Simulation summary

## Ti$_{15}$Pb$_{8}$GeO$_{48}$ [#8]
B3LYP results
heat of formation: -2.4 eV/atom

## Bi$_{4}$SeS$_{5}$ [#12], point defect Cu$_{i}$
the study of a defect (r2SCAN+rVV10, against HSE06's band edges) results
energy of formation of the defect with the Fermi energy at the gap centre, in the growth limit that favours it: -0.84 eV
interstitial formation energy at mid-gap (elemental reference): -0.84 eV